Simulation summary

MnSc₂S₂Se₂ (P1, No. 1) | vdW-DF-cx+U | net magnetization 0.71 μB per atom
intermetallic Ti₃RhMn₂ (P4/mmm, No. 123) | DFT (LDA) | net magnetization 0.00 μB per atom
intermetallic MoVFeAl (P4mm, No. 99) | WC | net magnetization 0.59 μB per atom
Ti3Mg2 (R-3m), -2.4% biaxial strain in the (0001) plane | DFT (r2SCAN) | net magnetization 0.41 μB per atom
FeRuRh10 (C2/m) | vdW-DF2 (remark: not the ground state) | net magnetization 0.30 μB per atom
intermetallic Co₉Al₂Ga (Immm, No. 71) | SOGGA | net magnetization 0.99 μB per atom
scandium ruthenium cobalt carbide ScRuCo₂C (P4/mmm, No. 123) | DFT (r2SCAN) | net magnetization 0.32 μB per atom
intermetallic Pt₈Ni₂ZnHg (I4/mmm, No. 139) | DFT-PBEsol | net magnetization 0.23 μB per atom
CeHCl₂ (P6₃/mmc, No. 194) | LDA+U+SOC (remark: doubtful: the run may have ended in a false, metastable or unconverged electronic or spin state) | net magnetization 0.00 μB per atom
CsCl-type MnPd, -1% (110) biaxial strain | r²SCAN+rVV10 (remark: not the ground state) | net magnetization 2.28 μB per atom
RuAuF6 (R-3) | PBE0 (remark: not the ground state) | net magnetization 0.38 μB per atom
manganese beryllium zinc oxide MnBeZn₂O₄ (I-42m, No. 121), in the MgBeZn₂O₄ lattice | hybrid DFT (HSE06) | net magnetization 0.62 μB per atom
intermetallic Mn₂AlPd₉ (P-3m1, No. 164) | rVV10 | net magnetization 0.71 μB per atom
intermetallic MnRhPtSn (F-43m, No. 216) | DFT-PBEsol | net magnetization 1.08 μB per atom
cesium neodymium oxide CsNdO₂ (R-3m, No. 166), P = 4 GPa | vdW-DF2 | net magnetization 0.75 μB per atom
intermetallic MnCoPtNi (P-1, No. 2) | DFT (r2SCAN) | net magnetization 1.72 μB per atom